formula & symmetry & method & remark & ΔH_f [eV per atom] \\
\hline
Sc4FeGa3 & P4/mmm & r²SCAN+rVV10 & doubtful: it includes the strain energy of another functional's geometry & -0.52 \\
Au7Sb3 & C2/m, #12 & r²SCAN-L & doubtful: it includes the strain energy of another functional's geometry & 0.10 \\
CoNiCu5 & C2/c, #15 & DFT-PBEsol & - & 0.10 \\
GaAlSbP & Pm, #6 & SevenNet-0 (machine-learned potential) & - & -0.29 \\
Zr2Ta2MoC5 & Imm2 & vdW-DF3-opt1 & doubtful: it includes the strain energy of another functional's geometry & -0.68 \\
TaNbAgF12 & P1, #1 & SG4 & doubtful: it includes the strain energy of another functional's geometry & -2.65 \\
Sc4AsP2Se & P4/mmm & DFT-r2SCAN & - & -1.76 \\
YBiV2O8 & I-4m2, #119 & DFT-PBEsol & - & -2.55 \\